First-principles data

crystal	space group	theory	result
Mg2B2C	#12	PBEsol	mean distance from C to its nearest neighbour 1.417 Å; mean distance from B to its nearest neighbour 1.417 Å
monoclinic AgCNS	-	PBEsol	mean distance from C to its nearest neighbour 1.173 Å